GaSb (gallium antimonide), Sr at the Ga position (Sr$_{Ga}$); r²SCAN+rVV10; closest strontium–antimony distance, charge state +1 3.08 Å; Sr displacement from the ideal lattice site, charge state +1 1.42 Å; closest strontium–antimony distance, charge state 0 3.07 Å; Sr displacement from the ideal lattice site, charge state 0 1.39 Å; closest strontium–antimony distance, charge state -1 2.98 Å; Sr displacement from the ideal lattice site, charge state -1 2.07 Å